Calculated properties

Q: What does r²SCAN give for a (101)-oriented CoFeMg surface (Imma)?
A: The work function is 3.4 eV.

Task: estimate the r2SCAN+U result for brownmillerite Fe2O5Sr2 (Ima2).
Answer: largest longitudinal piezoelectric strain coefficient 4.6 pC/N, largest longitudinal piezoelectric stress coefficient 0.56 C/m², largest transverse coefficient e31,f of a clamped film 0.74 C/m², hydrostatic piezoelectric coefficient 0.9 pC/N, least principal strain coefficient in a field along the polar axis -3.5 pC/N and largest piezoelectric shear coefficient 8.9 pC/N